| compound | symmetry | case | method | remark | result |
|---|---|---|---|---|---|
| Ru2CuAl3 | Pmma | (100) surface, 10.4 Å film | GGA-PBEsol | - | theoretical band gap 0.00 eV |
| TiSiO4 | I41/a | - | GGA-PBEsol | doubtful: it relaxed to a cell whose proportions differ from the given one's by over 8% | electron effective mass 3.06 m_e |
| Zr2Sn(101) slab | I4/mcm | film thickness 8.7 Å | HISS | - | work function 3.57 eV |
| HfZrTi2Al3 | Amm2 | - | r²SCAN | - | volume 17.7 Å³/atom |
| TiPd7 | I4/mmm | - | r²SCAN | - | formation energy -0.39 eV/atom |
| Ta4Nb4AsP7 | Cm | neutral point defect V(Nb) (site 4 of 4), 32-atom cell, μi = μi(pure element) | MS-PBEl | doubtful: it includes the strain energy of another functional's geometry | formation energy 4.68 eV |
| La2Pd4Al3Si | P-4m2 | neutral point defect Al(La), 30-atom cell, μi = μi(pure element) | GGA-PBEsol | - | formation energy 2.89 eV |
| Na2SrO2(11-20) slab | P-3m1 | film thickness 7.5 Å | GGA-PBEsol | - | surface energy 0.84 J/m2 |